Q: What does DFT-r2SCAN give for interstitial oxygen near the interface between amorphous SiO<sub>2</sub> and amorphous InGaZnO<sub>4</sub> in model 2 (in amorphous InGaZnO<sub>4</sub>, 4.0 Å from interface 2, coordinated by 2 In and 1 Zn in charge state +2 and by 2 In and 1 Zn in charge state -2) (remark: one site in one model; the glass itself may hold the carrier; the defect moves or rebonds away from this site; the same calculation in HSE06 missed its lab check)?
A: The +1/0 CTL referenced to the VBM of amorphous InGaZnO<sub>4</sub> is 0.26 eV.